Calculated properties

- vanadium tantalum niobium carbide (VTa2NbC4) [R3m, no. 160]: TM density of electronic states g(E) within roughly 0.4 eV on either side of the Fermi level 0.399 states/eV per atom
- Ti-Ta-Mo-Ru compound TiTaMoRu [F-43m, no. 216], tungsten at the molybdenum position (WMo), 1-in-8 replacement: DFT-PBEsol density of electronic states g(E) within roughly 0.4 eV on either side of the Fermi level 0.653 states/eV per atom
- TaW4Ge2Si8 [I4/mmm], As substituting for Ge, 25% As: DFT-PBEsol density of electronic states g(E) within roughly 0.4 eV on either side of the Fermi level 0.204 states/eV per atom
- yttrium hafnium phosphide (Y5HfP6) [C2/m, no. 12], sulfur at the phosphorus position (SP) (site 1 of 2), 1-in-18 replacement: DFT-HSE06 (remark: doubtful: the average over energy may be far from the value at the Fermi level itself, and can even change the other way) density of electronic states g(E) within roughly 0.4 eV on either side of the Fermi level 0.169 states/eV per atom
- Ru-Ir compound RuIr3 [I4/mmm, no. 139], palladium at the ruthenium position (PdRu), 1-in-8 replacement: HISS density of electronic states g(E) within roughly 0.4 eV on either side of the Fermi level 0.602 states/eV per atom
- Ca-Y-Au compound Ca2YAu3 [Cmmm, no. 65], neutral gold-on-yttrium antisite (AuY), 24-atom simulation cell: HSE12s density of electronic states g(E) within roughly 0.4 eV on either side of the Fermi level 0.518 states/eV per atom
- YbSi3 [I4/mmm], neutral Yb vacancy (12-fold site), 64-atom cell: DFT-PBEsol (remark: doubtful) density of electronic states g(E) within roughly 0.4 eV on either side of the Fermi level 0.778 states/eV per atom
- Nb-Ru-Ni-Al compound NbRuNiAl [I-4m2, no. 119]: DFT (LDA) density of electronic states g(E) within roughly 0.4 eV on either side of the Fermi level 0.677 states/eV per atom
- Ca-Pt-Al compound CaPt3Al2 [P6/mmm, no. 191]: r²SCAN+SOC density of electronic states g(E) within roughly 0.4 eV on either side of the Fermi level 0.280 states/eV per atom
- WTe2 (tungsten ditelluride) [Pnma, no. 62]: r²SCAN+SOC density of electronic states g(E) within roughly 0.4 eV on either side of the Fermi level 0.227 states/eV per atom
- strontium iridium gallium oxide (SrIrGaO6) [P312, no. 149], lead at the gallium position (PbGa), 1-in-6 replacement: DFT-HSE06 (remark: doubtful: this method may have relaxed the cell to another structure than the given one) density of electronic states g(E) within roughly 0.4 eV on either side of the Fermi level 0.301 states/eV per atom
- Ti-Co-Ni compound Ti5Co6Ni [C2/m, no. 12], neutral missing cobalt atom (VCo) (next to 5 Co, 2 Ni and 6 Ti), 24-atom simulation cell: r²SCAN+rVV10 density of electronic states g(E) within roughly 0.4 eV on either side of the Fermi level 0.729 states/eV per atom
- Y5CN4 [R-3m], neutral Y vacancy (site 2 of 3), 30-atom cell: DFT-r2SCAN density of electronic states g(E) within roughly 0.4 eV on either side of the Fermi level 0.365 states/eV per atom
- MgPdNiIn [F-43m], Cu substituting for Pd, 25% Cu: DFT-HSE06 density of electronic states g(E) within roughly 0.4 eV on either side of the Fermi level 0.325 states/eV per atom
- SmN (samarium nitride) [Fm-3m, no. 225]: DFT-PBEsol density of electronic states g(E) within roughly 0.4 eV on either side of the Fermi level 3.244 states/eV per atom, spin polarization ratio near the Fermi energy 99.67 %, polycrystalline shear modulus in the Voigt-Reuss-Hill approximation 87.45 GPa, E_VRH 217.0 GPa, C11 266.5 GPa, C12 76.06 GPa
- tin telluride (Sn5Te7) [P-3m1, no. 164], bismuth at the tin position (BiSn) (site 2 of 3), 1-in-15 replacement: DFT (LDA) density of electronic states g(E) within roughly 0.4 eV on either side of the Fermi level 0.513 states/eV per atom
- titanium tantalum antimonide (Ti2TaSb) [P4_2/mmc, no. 131]: DFT-r2SCAN density of electronic states g(E) within roughly 0.4 eV on either side of the Fermi level 1.214 states/eV per atom
- V-Co-Al compound V2CoAl [I4/mmm, no. 139], neutral missing vanadium atom (Va_V) (next to 4 Al, 2 Co and 8 V), 32-atom simulation cell: DFT-PBEsol density of electronic states g(E) within roughly 0.4 eV on either side of the Fermi level 0.954 states/eV per atom, spin polarization ratio near the Fermi energy 2.58 %, net μ_spin per cell 3.24 μ_B, maximum site-projected spin moment 0.444 μ_B
- Pd2SbTe3 [P-3], Sn substituting for Sb, 1 in 6: DFT-r2SCAN density of electronic states g(E) within roughly 0.4 eV on either side of the Fermi level 0.445 states/eV per atom
- Mg2Ir5AlB2 [P4/mbm], neutral Ir vacancy (14-fold site), 40-atom cell: DFT (LDA) density of electronic states g(E) within roughly 0.4 eV on either side of the Fermi level 0.288 states/eV per atom
- γ-Nb4N3 [I4/mmm], P substituting for N (site 2 of 2), 1 in 15: r²SCAN+SOC density of electronic states g(E) within roughly 0.4 eV on either side of the Fermi level 0.415 states/eV per atom
- B2 NiMn [Pm-3m]: DFT-PBEsol density of electronic states g(E) within roughly 0.4 eV on either side of the Fermi level 0.801 states/eV per atom, spin polarization ratio near the Fermi energy -41.11 %, maximum site-projected spin moment 3.430 μ_B
- Ta-V-Mo-Os compound TaV3Mo2Os2 [Pn-3m, no. 224]: OFR2 density of electronic states g(E) within roughly 0.4 eV on either side of the Fermi level 0.540 states/eV per atom
- ScNi6P4 [P-6m2], neutral H interstitial, 33-atom cell: DFT-r2SCAN density of electronic states g(E) within roughly 0.4 eV on either side of the Fermi level 0.464 states/eV per atom
- Hf2ZrNb2S10 [P3m1], Ta substituting for Nb (site 1 of 2), 1 in 6: HSE06+D3(BJ) density of electronic states g(E) within roughly 0.4 eV on either side of the Fermi level 0.252 states/eV per atom
- PtNi6Ge [P-6m2]: optPBE-vdW density of electronic states g(E) within roughly 0.4 eV on either side of the Fermi level 1.486 states/eV per atom, spin polarization ratio near the Fermi energy -18.24 %, maximum site-projected spin moment 0.261 μ_B
- HfTiSe2Te2 [P-3m1]: r²SCAN+D3(BJ) density of electronic states g(E) within roughly 0.4 eV on either side of the Fermi level 0.441 states/eV per atom
- ZrTi2Co2Si3 [Cmcm]: AM05 density of electronic states g(E) within roughly 0.4 eV on either side of the Fermi level 0.788 states/eV per atom
- Ca-La-Cu-Al compound CaLa2Cu2Al7 [C2/m, no. 12], neutral calcium-on-lanthanum antisite (CaLa), 36-atom simulation cell: HISS density of electronic states g(E) within roughly 0.4 eV on either side of the Fermi level 0.326 states/eV per atom
- palladium platinum telluride (Pd8PtTe6) [P1, no. 1], two solute atoms far from each other: DFT-r2SCAN density of electronic states g(E) within roughly 0.4 eV on either side of the Fermi level 0.529 states/eV per atom, E_int of the pair (< 0 for attraction) 0.096 eV
- Hf2Pt2Se3Te5 [P1]: rVV10 density of electronic states g(E) within roughly 0.4 eV on either side of the Fermi level 0.246 states/eV per atom
- manganese iron germanide (MnFeGe) [P31m, no. 157]: DFT-r2SCAN density of electronic states g(E) within roughly 0.4 eV on either side of the Fermi level 0.589 states/eV per atom, spin polarization ratio near the Fermi energy -65.43 %, maximum site-projected spin moment 3.389 μ_B